DFT results

1. gaseous SnH3(NiPr2)⁺, doublet, cation of: (diisopropylamido)trihydridotin: ωB97X-D3(BJ) center–ligand internuclear distance R(Sn–H) 1.683 Å, Sn–N distance 2.157 Å, smallest H–Sn–H valence angle 115 deg, widest H–Sn–H angle 116 deg, H-Sn-N bond angle (min.) 101 deg, maximum bond angle θ(H-Sn-N) 104 deg
2. amorphous InGaZnO₄ cooled from the melt at 270 K/ps, In atom (bonded to 5 O at 2.09 to 2.24 Å), defect-free, quenched sample 3: r2SCAN with semicore states (remark: such values missed their lab check, which had only other elements; a learned potential made the glass) ¹¹⁵In NMR quadrupolar coupling parameter C_Q 324 MHz
3. gas-phase dissociation GeH2Ph⁻ → GeHPh⁻ + H: ωB97M-V//ωB97X-D3(BJ) (remark: not checked against measurements) dissociation energy at 0 K 2.91 eV
4. MoBr₄ + SiCl₃ → MoBr₃ + SiBrCl₃ reaction with all species adsorbed on the Si-terminated (112) surface of the tetragonal phase of MoSi₂: rev-vdW-DF2 (remark: close to its periodic image, so may depend on the cell's size; further bonds break past the saddle) molybdenum-bromine distance in the activated complex (bond being broken) 3.40 Å, transition-state Br–Si distance for the bond being formed 2.72 Å, magnitude of the imaginary vibrational wavenumber at the saddle point, slab kept rigid 60 cm-1, net Bader charge on the adsorbate in the activated complex -1.54 e, ZPE difference between transition state and initial state -0.02 eV
5. an O vacancy near the interface of amorphous ZrO2 on amorphous Al2O3, 1.9 Å into the amorphous Al2O3 from interface 1, total charge +1, reaction: H in the O vacancy → the vacancy + H on a nearby anion: HSE06 + transition-state theory with a kT/h prefactor (remark: one path at one site in one model; the products have a lower arrangement; not checked against measurements) zero-point-corrected log10 of the reverse reaction rate in s⁻¹ at 125 °C -0.7, zero-point-corrected log10 of the reverse reaction rate in s⁻¹ at 400 °C 5.1
6. Si, interstitial As atom (Asᵢ), charge 0, spin 1/2, about Cs symmetry, nucleus: Si with 1 As at 2.27 Å and 3 Si at 2.31 to 2.36 Å, 2.27 Å from the atom with the most spin: PBEsol on HSE06 geometries Voronoi spin population of the atom 0.016 electrons
7. an isolated pair of neutral Mg and Mn atoms, lowest electronic state found, positive if the Mn end is positive: scalar-relativistic r2SCAN dipole moment at a separation of 0.15 Å 0.61 D, dipole moment at a separation of 0.2 Å 1.57 D, dipole moment at a separation of 0.25 Å 1.95 D, dipole moment at a separation of 0.3 Å 3.27 D, dipole moment at a separation of 0.35 Å 4.49 D, dipole moment at a separation of 0.4 Å 4.06 D
8. gas-phase reaction AlH2Cp → AlH2 + Cp: r2SCAN+rVV10//PBE0-D3(BJ) (remark: not checked against measurements) reaction enthalpy ΔrH at T = 298 K 325.7 kJ mol⁻¹
9. OH-terminated amorphous SiO₂ (4.1 OH nm⁻²), band of the O-H stretch of hydrogen-bonded OH bonded to Si (one mode per cell) at the reacting site after the step O-H* + O-SiMe2(NMe2)* → (O)2SiMe2* + HNMe2 (earlier: SiMe2(NMe2)2 binds at O-H and loses NMe2 as HNMe2), 1.5 nm² cell: rev-vdW-DF2 (remark: such values missed their lab check in r2SCAN+rVV10; one small patch, and a learned potential made the glass; the product may have lower forms) harmonic vibrational frequency 3395 cm-1
10. an O vacancy with added S near the interface of amorphous Al2O3 on amorphous InGa3Zn2O8, 0.3 Å into the amorphous InGa3Zn2O8 from interface 1: HISS (remark: one site in one model; includes a wider rearrangement of the stack; the same calculation in HSE06 missed its lab check) thermodynamic charge-state transition energy (+2/0) measured from the valence band top of amorphous InGa₃Zn₂O₈ 2.34 eV
11. bare monoclinic HfO2(-111), ordered monolayer of the thiol C6H5F9S (R-SH → RS* + H*, R = 1H,1H,2H,2H-perfluorohexyl, H* on a surface anion), 3.44 molecules per nm², 3 per cell: rev-vdW-DF2 (remark: this kind of calculation missed its lab check; such changes were mostly too negative; protons moved, so the layer isn't quite the equation's product) work function change upon coating (vacuum level shift, no band bending) 0.14 eV
12. amorphous 4:1:1 indium-gallium-zinc oxide, O atom (bonded to 4 In; 2.75 Å from the defect) at an O vacancy holding one H (charge -1; as H on metal; the missing O was bonded to 4 In; nearest metals In at 1.8 Å, In at 2.0 Å, In at 2.6 Å, In at 2.8 Å and In at 3.4 Å): HSE06 on r2SCAN geometries (remark: such values missed their lab check; a learned potential made the glass; it may ionize in a larger cell; metals trap two of the electrons, and in HSE06 such forms are almost never as stable as charge +1) electric quadrupole coupling constant C_Q of the O-17 nucleus -1.84 MHz
13. 4H-CSi (No. 186), F incorporated on the C sublattice (FC), on the quasi-cubic site of C, net spin 1 μB at charge 0 and 0 μB at charge -1, in a metastable form at charge -1: DD-r2SCAN (remark: such values missed their lab check) E_rel (q = 0, from the q = -1 geometry) 0.56 eV, Huang-Rhys parameter for charge state 0, from the relaxed geometry of charge state -1 11, effective mode energy in charge state 0, one-dimensional 0/-1 configuration coordinate 47 meV, E_rel (q = -1, from the q = 0 geometry) 0.39 eV, Huang-Rhys parameter for charge state -1, from the relaxed geometry of charge state 0 6.8, effective mode energy in charge state -1, one-dimensional 0/-1 configuration coordinate 50 meV
14. the gas-phase dissociative electron attachment e⁻ + OsOF → OsF⁻ + O: r2SCAN-D4//ωB97X-D3(BJ) (remark: not checked against measurements) thermochemical threshold Eth(0 K) 4.34 eV
15. the gas-phase dissociative electron attachment e⁻ + SiEtCl2 → SiEtCl⁻ + Cl: ωB97M-V//ωB97X-D3(BJ) (remark: not checked against measurements) thermochemical threshold Eth(0 K) 2.50 eV
16. Mo(110) with 5.4 Cl/nm² on the terrace, etch step *MoO2Cl + *Cl → MoO2Cl2(g) (the Mo is an adatom, and takes Cl from the terrace), 1.12 nm² cell: transition-state theory on rev-vdW-DF2//r2SCAN+rVV10 (remark: not checked against measurements; the products lie above the transition state) log10 of the barrier-crossing rate constant in s⁻¹ from the initial state, 25 °C 10.9, log10 of the barrier-crossing rate constant in s⁻¹ from the initial state, 250 °C 11.7, log10 of the barrier-crossing rate constant in s⁻¹ from the initial state, 600 °C 12.1